Crystal & Symmetry & Functional & 11 component of the elastic stiffness tensor in Voigt notation [GPa] & 12 component of the elastic stiffness tensor in Voigt notation [GPa] & 13 component of the elastic stiffness tensor in Voigt notation [GPa] & 22 component of the elastic stiffness tensor in Voigt notation [GPa] & 23 component of the elastic stiffness tensor in Voigt notation [GPa] & 33 component of the elastic stiffness tensor in Voigt notation [GPa] \\
\hline
RhPt3Sb4 & P2/m & DFT-r2SCAN & 251 & 100 & 102 & 190 & 122 & 188 \\